According to r2SCAN+rVV10, monoclinic Sn6SbSe3S2 (C2/m, monoclinic) has a formation energy from the elements of -0.3 eV/atom.

At the r2SCAN+rVV10 level, orthorhombic Cs2USe3 (Cmcm, orthorhombic) shows a formation energy from the elements of -1.5 eV/atom.